compound & space group & method & result \\
\hline
rhombohedral Pt$_{3}$GaO$_{8}$ & R$\bar{3}$m & r²SCAN+rVV10 & (ρλ)_max (worst transport axis) 165 ×10⁻¹⁶ Ω m²; transport spin polarization -100 % \\
hexagonal Y$_{2}$O$_{2}$(CN$_{2}$) & P6$_{3}$/mmc & r2SCAN & absolute value of the nuclear quadrupole coupling constant of oxygen 0.438 MHz; highest O NQR frequency 0.131 MHz; V$_{zz}$(N) 1.53 ×10²¹ V/m²; EFG asymmetry (N) 0.00; absolute value of the nuclear quadrupole coupling constant of nitrogen 0.757 MHz; highest N NQR frequency 0.567 MHz \\
rhombohedral Ca$_{2}$Ni$_{17}$ & R$\bar{3}$m & r2SCAN & average atomic basin volume of calcium from Bader analysis 12.1 Å³; average atomic basin volume of nickel from Bader analysis 12.4 Å³ \\
cubic YRh$_{2}$In & Fm$\bar{3}$m & r2SCAN & G 59.1 GPa; Young's modulus 156 GPa; Poisson coefficient 0.32; D$_{calc}$ 9.47 g cm⁻³; bulk modulus 142 GPa; universal elastic anisotropy index 0.09 \\
tetragonal K$_{2}$AuPuO$_{6}$ & I4/mmm & r²SCAN shifted to the HSE06 gap & refractive index at 589 nm (E ⊥ c) 3.67; refractive index n in the crystallographic c direction at λ = 589 nm 2.15 \\
tetragonal VCuGe$_{2}$ & P4/nmm & r2SCAN & average Bader charge of V 0.99 e; average Bader charge of Cu -0.10 e; average Bader charge of Ge -0.44 e \\
orthorhombic Fr$_{2}$Ni$_{3}$Se$_{4}$ & Fmmm & r²SCAN+rVV10 & volume per atom 27.0 Å³/atom \\
rhombohedral InCrTe$_{2}$ & R3m & r²SCAN+rVV10 & largest local spin moment inside an integration sphere 3.36 μB \\
Rb3TaTe4 & I-43m & r²SCAN+rVV10 & E$_{hull}$ 42 meV per atom; E$_{coh}$ 3.54 eV atom⁻¹; D$_{calc}$ 4.73 g cm⁻³; formation energy with SOC -0.934 eV atom⁻¹ \\
orthorhombic Sr$_{2}$AlSbTe$_{5}$ & Cmc2$_{1}$ & r²SCAN+rVV10 shifted to the HSE06 gap & n$_{∞}$ 3.20; high-frequency dielectric constant ε$_{∞}$ 10.2; n(589 nm) 4.52; birefringence Δn at long wavelengths 0.187; birefringence at 589 nm 1.335; photon energy at which the direct absorption coefficient reaches 1 μm⁻¹ 1.92 eV \\
orthorhombic LaY$_{4}$Sb$_{5}$ & Immm & r²SCAN+rVV10 & average Bader charge of La 1.56 e; average Bader charge of Y 1.75 e; average Bader charge of Sb -1.71 e \\
tetragonal Sc$_{2}$PdGa & P4/mmm & r2SCAN & optical absorption per unit volume of a small spherical particle in water between 400 and 700 nm 20 μm²/μm³; optical absorption per unit volume of a small spherical particle in water between 700 and 1350 nm 5.6 μm²/μm³ \\